First-principles data

[r²SCAN+rVV10] amorphous Na2Si2O5, one Ar atom, at one cell's lowest site, centred 2.35 Å from the nearest atom of the undisturbed glass, closest contact Ar to Na 2.73 Å, at rest (remark: a learned potential made the glass): harmonic vibrational frequency of the guest's highest mode with the glass atoms frozen = 160 1/cm, guest harm. vib. freq. (2nd highest, glass fixed) = 130 1/cm, guest harm. vib. freq. (3rd highest, glass fixed) = 90 1/cm
[ωB97X-D3(BJ) (ωB97X-V for some structures)] the reactant complex of the gas-phase ligand exchange Ni(tmeda)Cl2 + Al(CH3)3 → Ni(tmeda)(CH3)Cl + Al(CH3)2Cl, triplet; tmeda: tetramethylethylenediamine: entropy difference ΔS vs. free reactants (298 K, 1 bar) = -174.7 J/(mol K)
[optB86b-vdW] WSSe/WSSe bilayer whose lower layer has its Se side up and upper layer its Se side down (S-W-Se then Se-W-S from the bottom), sliding from AbA BcB to AbA CaC, out-of-plane pressure of 1 GPa, stacking labeled bottom to top, anions in uppercase (remark: not checked against measurements; sensitive to the choice of valence shells): barrier to relative in-plane translation of the layers = 19.87 meV per unit cell, area-normalised energy barrier to interlayer sliding = 2.197 meV/Å², maximum lateral force per unit area during interlayer sliding = 594 MPa
[RPBE] diffusion of the pair of substitutional Co and a vacancy on Al sites in bulk Al3Sc (remark: the same calculation in r2SCAN missed its lab check): migration energy = 1.28 eV
[HSE06 hybrid DFT] 3C-SiC, vanadium-for-Si substitution, 3C polytype, charge 0, spin 1/2, about D2d symmetry, nucleus: C with 4 Si at 1.88 to 1.89 Å, 4.75 Å from the atom with the most spin, mean of 4 alike: carbon-13 contact hyperfine coupling = -0.91 MHz, ¹³C anisotropic hyperfine parameter b (A∥ = a + 2b) = -0.09 MHz, spin density integrated over the atom's Voronoi cell = -0.003 electrons, spin-up minus spin-down p occupation in the atom's PAW sphere = -0.002 electrons
[r2SCAN meta-GGA] RuSi (#221), vacancy-mediated migration of Mn, substituting for Ru, as a complex with a vacant Ru site (remark: not checked against measurements; an upper bound; sensitive to the numerical settings; activation energies built on it missed their lab check): barrier to long-range 3D migration = 3.86 eV, maximum saddle-point energy of the dopant-moving jumps, with the lowest dopant–vacancy pair as zero = 3.59 eV
[harmonic transition-state theory on RPBE//rev-vdW-DF2] reaction Ti(CH3)Cl3* + SiH3* → Ti(CH3)Cl2* + SiH3Cl* on the Si/Ti-terminated Ti5Si3(0001) surface (remark: the program warned about an electronic state; a lower minimum lies just before the saddle; no saddle was found on the path): log10(kf/s⁻¹) at 200 °C, per site at unit coverages = 1.5, log10(kf/s⁻¹) at 300 °C, per site at unit coverages = 3.8, log10(kf/s⁻¹) at 400 °C, per site at unit coverages = 5.4
[HSE06 hybrid DFT] β-Ga2O3 (C2/m), Zr on Ga's site next to a vacancy of O, on the Ga site with 6 O neighbours at a mean 2.00 Å and the O site with 4 Ga neighbours at a mean 2.01 Å, net spin 1 μB at charge +2 and 0 μB at charge +1, in a metastable form at charge +2 and +1 (remark: one charge is never the lowest (negative U); the pair isn't bound at some charges; such energies were too low in their lab check): vertical emission energy for radiative electron capture at charge state +2 = 0.68 eV, vertical photoionization energy for electron emission from charge state +1 = 3.11 eV
[binary-encounter-Bethe (BEB) theory on G0W0 levels//ωB97X-D3(BJ)] gaseous LaCl2(NHMe), name: dichloro(methylamido)lanthanum (remark: not checked against measurements): Maxwellian EII rate coefficient at kT_e = 2 eV = 6.2e-16 m³/s, Maxwellian EII rate coefficient at kT_e = 3 eV = 4.9e-15 m³/s, Maxwellian EII rate coefficient at kT_e = 5 eV = 3e-14 m³/s, Maxwellian EII rate coefficient at kT_e = 10 eV = 1.4e-13 m³/s
[r²SCAN+rVV10] SiH2(NEt2)2 adsorbed on bare Pd(111), adsorbed as the whole molecule, 0.61 per square nanometre (remark: this method missed its lab check; at best metastable, as a reacted form is lower in r2SCAN+rVV10): adsorption energy, defined as E(adsorbate/surface) − E(surface) − E(free adsorbate) = -1.72 eV
[harmonic transition-state theory on r²SCAN+rVV10//rev-vdW-DF2] elementary step NiCl2* → NiCl* + Cl* on NiSi(111) (Ni/Si termination, I precoverage 5.2 nm⁻²), slab area 1.16 × 10⁻¹⁴ cm² per cell (remark: the same calculation in rev-vdW-DF2 missed its lab check on clean surfaces' barriers; the layer rearranges into a higher form than its reference, and a lower one may exist; it may split as it lands; the barrier may be too high, as the path starts above the reactants' lowest state; the saddle has no imaginary mode on a rigid slab; the saddle is mainly another motion than the bond's breaking): log10 of the forward rate constant in s⁻¹ at 200 °C = 7.8, log10 of the forward rate constant in s⁻¹ at 300 °C = 8.7, log10 of the forward rate constant in s⁻¹ at 400 °C = 9.3
[r2SCAN meta-GGA] O vacancy with added H near the amorphous ZrO2/amorphous Al2O3 interface, within non-crystalline Al2O3, 5.2 Å from interface no. 1 (remark: one site in one model; includes a wider rearrangement of the stack; its depth differs with its charge; not checked against measurements): Eb(H) referenced to H interstitial 4.7 Å inside a-Al2O3, bound > 0, EF = EC of a-ZrO2 = 0.32 eV
[r²SCAN+rVV10//rev-vdW-DF2] HCOOH(ads) → COOH(ads) + H(ads) on Ir(111) at a PF3 precoverage of 2.9 nm⁻², slab area 1.03 × 10⁻¹⁴ cm² per cell (remark: the same calculation in rev-vdW-DF2 missed its lab check on clean surfaces' barriers; any barrier to entering the layer is left out): saddle-point energy with respect to the gaseous reactant = -0.36 eV
[LAK ΔSCF on r²SCAN geometries] amorphous HfO2 between TiN(001) electrodes, Ti atom (bonded to 1 O at 2.01 Å and 5 N at 2.05 to 2.14 Å; bonded to the added O; in the electrode's outer plane) at interstitial O (1.9 Å into the amorphous HfO2 from the electrode's outer plane) in a stack (remark: atoms' shifts narrowly missed their lab check; one small model of the interface; the stack has a lower, rebuilt form; includes a wider rearrangement of the stack; atoms move off their sites): change in the same atom's Ti 2p binding energy on introducing the defect = 0.14 eV
[r2SCAN meta-GGA] TiAl3 (#139), (101) surface, D022 structure, 17.4 Å slab, with a stepped cut in a cell of 5.06 × 7.40 Å at 73° (remark: r2SCAN probably overstates the clean faces' magnetism): workfunction = 4.4 eV
[PBEsol on HSE06 geometries] monoclinic HfO2 (P21/c), Ir on Hf's site, charge +2, spin 3/2, about C1 symmetry, nucleus: O with 1 Ir at 1.88 Å and 2 Hf at 2.29 to 2.33 Å, 1.88 Å from the atom with the most spin (remark: the ground state is unsure): ¹⁷O hyperfine coupling (Axx + Ayy + Azz)/3 = -4.40 MHz, ¹⁷O anisotropic hfi parameter (A∥ − a)/2 = -8.64 MHz, electric quadrupole interaction constant eQV_zz/h of O-17 = -4.77 MHz, spin density integrated over the atom's Voronoi cell = 0.352 electrons
[ωB97X-D3(BJ)] product complex of the gas-phase reaction Ru(cyclo[CHCHCHCHN])(EtCp) + Si(NH2)4 → Ru(cyclo[CHCHCHCHN])(NHSi(NH2)3) + EtCpH, singlet; second reactant: a molecular model of an amino group; surface modeled: silicon nitride; EtCpH: 1-ethylcyclopentadiene: entropy difference ΔS vs. free reactants (298 K, 1 bar) = -182.9 J/(mol K), r_Ru–N (extra reactant–reactant bond) = 2.16 Å, MBO(Ru–N) for the additional bond between reactants 1 and 2 = 0.47, q_Hirshfeld (first reactant fragment) = 0.12 e
[LAK on r²SCAN geometries] amorphous In-Ga-Zn oxide (In:Ga:Zn = 1:3:6), Zn atom (bonded to 4 O; 3.76 Å from the defect) at interstitial H (charge -1; as H on metal; nearest metals Zn at 1.6 Å, Zn at 1.8 Å, Zn at 2.6 Å, Ga at 2.9 Å and Ga at 3.4 Å) (remark: such values missed their lab check; a learned potential made the glass; usually not the lowest form at this charge; includes a lasting rearrangement of the glass): ⁶⁷Zn quadrupolar coupling constant C_Q = -23.0 MHz
[r2SCAN meta-GGA] interstitial Mg in amorphous Ru50Ti50, seeded in the largest open-volume sites and relaxed, site-averaged (remark: a learned potential made the glass): net atomic charge of Mg at its resting site from Bader analysis = 1.51 e, volume assigned to magnesium at rest by Bader partitioning of the charge density = 5.4 Å3, μ(Mg) at the equilibrium site = 0 μ_B, nearest-neighbor distance of Mg in the relaxed structure = 2.57 Å
[PBEsol on HSE06 geometries] hexagonal BN, (Al_B + Si_B) complex, at the measured lattice, charge 0, spin 1/2, about C1 symmetry, nucleus: N with 3 B at 1.44 to 1.45 Å, 3.12 Å from the atom with the most spin: isotropic hyperfine parameter A_iso of ¹⁴N = 11.1 MHz, axial part b of the ¹⁴N hyperfine interaction (A∥ = a_iso + 2b) = 2.25 MHz, ¹⁴N NQCC = 0.16 MHz, spin density integrated over the atom's Voronoi cell = 0.056 electrons
[r2SCAN meta-GGA] amorphous Ga-Zn oxide (Ga:Zn = 1:5), Zn atom (with a share of the trapped electrons; neighbours O at 1.96, 1.97 and 2.04 Å; nearest metal Zn at 2.51 Å; 1.63 Å from the defect) at an O vacancy (charge 0; the missing O was bonded to 1 Ga and 3 Zn; nearest metals Zn at 1.5 Å, Zn at 1.6 Å, Zn at 1.6 Å, Ga at 2.6 Å and Zn at 3.2 Å) (remark: such values missed their lab check; a learned potential made the glass; the sign means little, as η is near 1): ⁶⁷Zn quadrupolar coupling constant C_Q = -13.7 MHz, quadrupole asymmetry parameter η = 0.95
[r2SCAN meta-GGA] amorphous In-Zn oxide (In:Zn = 1:3), O atom (bonded to 1 In and 3 Zn; 2.86 Å from the defect) at an O vacancy with one H 3.2 Å away (charge -1; as H on metal; the missing O was bonded to 4 Zn; the metals nearest to the vacant site are Zn at 1.5 Å, Zn at 1.6 Å, Zn at 2.0 Å, Zn at 2.7 Å and Zn at 3.2 Å) (remark: not checked against measurements; a learned potential made the glass; it may ionize in a larger cell; metals trap two of the electrons, and in HSE06 such forms are almost never as stable as charge +1; without the cell's charged background, about 0.2 eV higher per unit of positive charge; with the core hole its sign may differ): initial-state chemical shift of the O 1s binding energy from its mean in the defect-free film = -0.21 eV, O 1s binding energy shift in the initial-state approximation, relative to the same atom without the defect = -0.21 eV
[HSE06 ΔSCF on r²SCAN geometries] non-crystalline In-Ga oxide of metal composition In:Ga = 1:1, metal atom (of those within 4 Å) whose 1s level changes most at an O vacancy (charge +2) (remark: not checked against measurements; a learned potential made the glass; without the cell's charged background, about 0.2 eV higher per unit of positive charge; some sites aren't minima in HSE06; some sites include a lasting rearrangement of the glass): average In 3d binding energy shift for 27 sites occupied by In, with respect to the In average in the defect-free film = 0.33 eV, lowest In 3d chemical shift from the mean indium binding energy in the defect-free film (27 sites where the atom is indium) = -0.68 eV, In 3d binding energy minus its mean over In atoms in the defect-free film, highest of 27 sites where the atom in question is In = 0.96 eV, avg. ΔBE(In 3d) (4 sites bonded to 4 O, vs. mean In BE of the defect-free film) = 0.66 eV, avg. ΔBE(In 3d) (16 sites bonded to 5 O, vs. mean In BE of the defect-free film) = 0.41 eV, avg. ΔBE(In 3d) (7 sites bonded to 6 O, vs. mean In BE of the defect-free film) = -0.06 eV
[LAK on r²SCAN geometries] amorphous In-Zn oxide (In:Zn = 5:1), H atom (neighbours In at 2.01 Å (which has 4 O), In at 2.06 Å (5 O); nearest O at 2.57 and 2.58 Å) at an O vacancy holding one H (charge -1; as H on metal; the missing O was bonded to 3 In; nearest metals In at 1.7 Å, In at 2.0 Å, In at 2.3 Å, In at 2.9 Å and Zn at 3.4 Å) (remark: such values missed their lab check, which had only other elements; a learned potential made the glass; the structure isn't a minimum in HSE06; it may ionize in a larger cell; metals trap two of the electrons, and in HSE06 such forms are almost never as stable as charge +1): quadrupolar coupling C_Q(²H) = 0.024 MHz, quadrupole asymmetry parameter η = 0.76
[HSE06-D3//r²SCAN+rVV10] acetylacetone (enol) adsorbed on β-Si3N4(0001) with 6.0 Cl and 6.0 NH per nm², adsorbed as the whole molecule, 0.67 per square nanometre (remark: not checked against measurements): adsorption energy, defined as E(adsorbate/surface) − E(surface) − E(free adsorbate) = -0.44 eV
[r2SCAN meta-GGA] Al substituted for Mo at the coincidence interface of tetragonal MoSi2(110) and the Si-terminated 3C-SiC(111) surface, most energetically favourable site, 1 impurity atom per 0.71 nm², cell matching 4:9, misorientation 0.1°, strain on SiC -2%/-2.3% (remark: an idealized interface, with no sites tried inside the SiC): d_min(Al-Si) at the Al solute = 2.58 Å, d_min(Al-Mo) at the Al solute = 3.06 Å, d_min(Al-C) at the Al solute = 3.14 Å, QTAIM charge of the Al solute = 1.55 e, V_Voronoi of the Al solute = 15.5 Å3
[r²SCAN molecular dynamics] H/Si(100)-(2×1) (1 H per dimer atom, then H → I at 6.8 nm⁻²), recoil ejection of I from the surface, PKA: outermost I with 1 I–Si bond to the surface, E_PKA = 3.732 eV, direction: outward normal, cell: 1.18 nm², temperature: 0 K, one trajectory: potential energy change at 23.62 fs = 0.63 eV, potential energy change at 47.47 fs = 1.38 eV, potential energy change at 79.26 fs = 2.27 eV, potential energy change at 122.98 fs = 2.82 eV, potential energy change at 174.65 fs = 2.65 eV
[r2SCAN meta-GGA] ZrSi2 (#63), (N_i + V_Zr) complex (remark: not checked against measurements): relative formation energy of N (most stable site = 0) under extreme Zr-rich conditions, at which a native defect forms at no energy cost = 2.54 eV, relative formation energy of N (most stable site = 0) under extreme Si-rich conditions, at which a native defect forms at no energy cost = 0.00 eV, relative formation energy of N (most stable site = 0) at chemical potentials midway between the two limits = 0.19 eV
[r²SCAN+rVV10] Au(111) slab, initially bare, with O surface coverage of 4.6 atoms per square nanometre, periodic surface cell, 0.87 nm² in area (remark: a rebuilt layer, which a real surface needn't reach): mean Bader charge of added O bonded to 3 Au = -0.79 e, average O–Au bond length of added O bonded to 3 Au = 2.081 Å
[LC-ωPBE-D3(BJ)/SMD//B3LYP-D4] aqueous cleavage of the Sn-O bond of Sn(OH)3-OSn(OH)2CH3 (a cluster model of a tin-oxo resist) by water, hydrolyzed in pure water, 3 more waters included explicitly (remark: this method missed its lab check; includes the metal's uptake of water; the metal may hold too few waters; forms with a further bridge, which can be much lower, were left out): relative free energy of the product complex (PC) at 25 °C, with the sum of the isolated reactants set to zero = -38.3 kJ mol⁻¹
[ωB97M-V/SMD//B3LYP-D4] Ge-Si bond oxidation in an aqueous medium with ClO⁻ as the oxidant (SiGe represented by a GeH(OH)2-SiH3 cluster), extra explicit H2O: 3, etchant: 1 mol/L, reaction type: multistep oxidation (remark: this method missed its lab check): electronic energy ΔE of the prereaction complex referenced to the free reactants = -51.6 kJ mol⁻¹, electronic energy of transition state 1 (silicon–oxygen bond formation) referenced to the infinitely separated reactants = -45.2 kJ mol⁻¹, electronic energy of the intermediate relative to separated reactants, bond intact = -56.8 kJ mol⁻¹, electronic energy of the second transition state relative to the separated reactants (Ge-O forms, Ge-Si breaks and O-Cl breaks) = -26.4 kJ/mol, electronic energy of the product complex relative to the isolated reactants = -506.6 kJ mol⁻¹
[HSE06 on r²SCAN geometries] non-crystalline In-Zn oxide of metal composition In:Zn = 1:2, O atom (bonded to 1 In and 3 Zn; 3.58 Å from the defect) at interstitial H (charge -1; as a hydroxyl; nearest metals Zn at 2.5 Å, Zn at 2.7 Å, In at 2.8 Å, Zn at 2.8 Å and In at 3.1 Å) (remark: such values missed their lab check; a learned potential made the glass; it may ionize in a larger cell; metals trap two of the electrons, and in HSE06 such forms are almost never as stable as charge +1; includes a lasting rearrangement of the glass): ¹⁷O quadrupole coupling constant (C_Q) = 0.96 MHz